formula; symmetry; system; method; remark; result
HoPdIn; No. 189; (11-20)-oriented surface, terminated by 2 In over 3 Pd; r2SCAN; -; vacuum work function 3.97 eV
C15 CaPt2; -; (100)-oriented surface, terminated by 2 Pt over Ca; r2SCAN; -; vacuum work function 4.54 eV
RbLuS2; R-3m; (10-11) surface, ending in half a plane of Rb over S, from the bulk band edges; r2SCAN+rVV10; -; conduction band minimum below the vacuum level 1.76 eV
pyrite-type platinum diarsenide; -; As-site vacancy; r2SCAN with HSE06 band edges; further charges may be stable; "zero-phonon line for hole capture in charge state -1 0.46 eV; Franck–Condon relaxation energy on hole trapping by the -1 charge state 0.03 eV; PL band maximum ħω_max for radiative capture of a VBM hole in charge state -1 0.43 eV; spectral width of the emission at T = 300 K (h⁺ capture, initial q = -1) 0.10 eV"